Simulation summary

MgSc₂N [P6₃/mmc] (-1.5% biaxial strain in the (0001) plane) was studied in DFT-r2SCAN, where its strain perpendicular to the (0001) plane equals 0.485 %. TiWAl₁₀ [P312] (+1% biaxial strain in the (0001) plane) was studied in DFT-PBEsol, where its strain perpendicular to the (0001) plane equals -0.544 %. Within DFT-r2SCAN, Lu₆TaO₁₂ [R3̄] (-2% biaxial strain in the (0001) plane) is found to have a strain perpendicular to the (0001) plane of 1.445 %. Within DFT-r2SCAN, W2Si [P-31m] (+1% biaxial strain in the (0001) plane) is found to have a strain perpendicular to the (0001) plane of -1.215 %. NaBaLaBr6 [P3] (+0.5% biaxial strain in the (0001) plane) was studied in DFT-HSE06, where its strain perpendicular to the (0001) plane equals -0.564 %. Within r2SCAN+D3(BJ), NbMo3Se6Te2 [P3m1] (+0.8% biaxial strain in the (0001) plane) is found to have a strain perpendicular to the (0001) plane of -0.364 %. YSc₂Al₂N₅ [R3m] (-1% biaxial strain in the (0001) plane) was studied in DFT-r2SCAN, where its strain perpendicular to the (0001) plane equals 0.367 %. Within r2SCAN+rVV10, Sc2SeTe2 [R3m] (+2.4% biaxial strain in the (0001) plane) is found to have a strain perpendicular to the (0001) plane of -1.464 %. Within DFT-HSE06, CdZn₆Se₇ [R3m] (-0.75% biaxial strain in the (0001) plane) is found to have a strain perpendicular to the (0001) plane of 0.486 %. Zr₂NiSbP [P6₃/mmc] (+1.2% biaxial strain in the (0001) plane) was studied in DFT-r2SCAN, where its strain perpendicular to the (0001) plane equals -1.655 %. Within DFT-r2SCAN, HgZn₃STe₃ [R3m] (-0.75% biaxial strain in the (0001) plane) is found to have a strain perpendicular to the (0001) plane of 0.488 %. Within DFT-r2SCAN, Ge₄Si₇C [P3m1] (-1.5% biaxial strain in the (0001) plane) is found to have a strain perpendicular to the (0001) plane of 0.576 %.